First-principles data

At the DFT-HSE06 level, HPC-Bi₂O₃ shows a calculated band gap of 2.45 eV. Experiment gives Bi2O3 (cubic) a band gap of 2.9 eV (300 K, approximate).

At the DFT-r2SCAN level, Rb₃IO₄ (#44) shows a distance to the next valence band of 0.50 eV.

According to DFT-r2SCAN, RuPt2Al3 (P4/mmm) has an interband ε2 (3 eV) of 8.0 and an interband ε2 (5 eV) of 6.6.

According to DFT-r2SCAN, La8Zn2Sn (C2/m) has a field gradient Vzz (Zn) of -1.93 ×10²¹ V/m², a field gradient's asymmetry (Zn) of 0.51, a quadrupole coupling size (Zn) of 5.68 MHz, a highest NQR line (Zn) of 1.63 MHz, a field gradient Vzz (Sn) of -6.84 ×10²¹ V/m² and a field gradient's asymmetry (Sn) of 0.31.

According to DFT-r2SCAN, PbInGaF₆ (#149) has a volume of 18.3 Å³/atom.

According to DFT-r2SCAN, Pd₂Ag₃ (#123) has a colour CIELAB (L*) of 82, a colour CIELAB (a*) of 1, a colour CIELAB (b*) of 5 and a colour CIELAB (C*) of 5.

At the DFT-r2SCAN level, TiAg₄Zn₅ (#123) shows an energy of formation of -0.08 eV/atom.

At the DFT-r2SCAN level, WIrP (Pnma) shows a field gradient Vzz (W) of -28.7 ×10²¹ V/m², a field gradient's asymmetry (W) of 0.39, a field gradient Vzz (P) of 5.86 ×10²¹ V/m² and a field gradient's asymmetry (P) of 0.82.

According to DFT-r2SCAN, Pd₇SnBi₂As₂ (#139) has a resistivity times mean free path along worst axis of 107 ×10⁻¹⁶ Ω m².

According to DFT-r2SCAN, Fe2RuGa (F-43m) has a magnetisation of 1.36 T and a spin polarisation at Fermi level of -54 %.

At the r2SCAN+U level, Ba₅SrLa₂Fe₄O₁₅ (#9) shows an electron mass (at 4° from c) of 9.8 m_e and an electron mass (at 4° from the normal to the bc plane) of 15 m_e.

According to r2SCAN+rVV10, Hg₃Po₂Br₂ (#199) has a mean Bader basin volume (Hg) of 26.8 Å³, a mean Bader basin volume (Po) of 38.0 Å³ and a mean Bader basin volume (Br) of 34.7 Å³.

According to DFT-r2SCAN, MnUSe₃ (#63) has an electrons per atom (filled shells, Mn 3d) of 5.3, a band centre from the valence band top (filled shells, Mn 3d) of -3.18 eV, an electrons per atom (filled shells, U 6d) of 2.3, an electrons per atom (filled shells, U 5f) of 2.9, a band centre from the valence band top (filled shells, U 5f) of -0.91 eV and an electrons per atom (filled shells, Se 4p) of 4.6.

At the DFT-r2SCAN level, Nb4AuC3 (P63/mmc) shows a states at the Fermi level per eV per atom of its element (Nb 4d) of 0.74, a states at the Fermi level per eV per atom of its element (Au 5d) of 0.24 and a states at the Fermi level per eV per atom of its element (C 2p) of 0.10.

According to r2SCAN+U+rVV10, Ta₂VF₁₂ (#2) has a sizes of spin moments (with spin-orbit coupling, V) of 2.25 μB and a net spin moment (with spin-orbit coupling) of 3.00 μB per formula unit.

According to DFT-r2SCAN, Sr₂YMg (#99) has a net moment of 0.32 μB/atom.

At the DFT-r2SCAN level, Ru₃Si (#123) shows a shear modulus of 184 GPa, a Young's modulus of 459 GPa, a Poisson ratio of 0.25, a density of 10.6 g/cm³, a hydrostatic bulk modulus of 304 GPa and a universal anisotropy index of 0.20.

According to DFT-r2SCAN, LaY₂Si₆ (#191) has a states at the Fermi level of 0.65 per eV per atom.

According to DFT-r2SCAN, Sc4ZrNi (P4/mmm) has a nearest neighbours (Sc–Ni) of 2.71 Å, a nearest neighbours (Sc–Sc) of 3.05 Å and a nearest neighbours (Zr–Zr) of 3.17 Å.

At the DFT-r2SCAN level, Pt3Sb (Cmmm) shows a resistivity times mean free path along worst axis of 14.9 ×10⁻¹⁶ Ω m².

According to r2SCAN+rVV10, NaInI₄ (#14) has a mean Bader basin volume (Na) of 10.2 Å³, a mean Bader basin volume (In) of 21.7 Å³ and a mean Bader basin volume (I) of 53.1 Å³.

At the DFT-HSE06 level, K₃FeIn₂O₆ (#12) shows a sizes of the largest moments within atomic spheres (Fe) of 4.11 μB.

According to DFT-r2SCAN, Sc₅Ir₄Pt (#123) has a bulk modulus of 173 GPa.

According to DFT-r2SCAN, Sc₃Zr₂S₈ (#12) has an absorption of a small sphere in water (400 to 700 nm) of 6.2 μm²/μm³ and an absorption of a small sphere in water (700 to 1350 nm) of 3.7 μm²/μm³.

According to r2SCAN shifted to the HSE06 gap, CuZn(SO₄)₂ (#12) has an onset of direct absorption at 1 per μm of 3.57 eV, a calculated onset above band gap of 0.16 eV, an onset of direct absorption at 10 per μm of 4.39 eV, a direct absorption at 589 nm of 0.00 per μm and an efficiency of an ideal solar cell 0.5 μm thick by direct absorption of 0.7 %.

At the GW (G₀W₀@r2SCAN) level, Ba₂SrIrO₆ (#12) shows a calculated least direct gap of 1.82 eV, a quasiparticle weight at valence top of 0.70 and a quasiparticle weight at conduction bottom of 0.72.

At the DFT-r2SCAN level, CoPd₄Al₅ (#123) shows a volume of 13.7 Å³/atom.

At the DFT-r2SCAN level, W₂Al₅ (#127) shows a states at Fermi level with spin-orbit coupling of 0.38 per eV per atom and a cohesive energy with spin-orbit coupling of 4.82 eV/atom.

According to r2SCAN+U, SrFeRhO₆ (#149) has a bulk modulus of 103 GPa.

According to DFT-r2SCAN, Mg₂ZnAsN (#123) has a bulk modulus of 102 GPa.

At the r2SCAN+rVV10 level, PtTe2F (C2/m) shows an electron mass (along c) of 0.12 m_e, an electron mass (along b) of 0.72 m_e and an electron mass (normal to the bc plane) of 5.7 m_e.

At the DFT-r2SCAN level, La₃Cu₄Ga₇ (#12) shows a states at the Fermi level of 0.47 per eV per atom.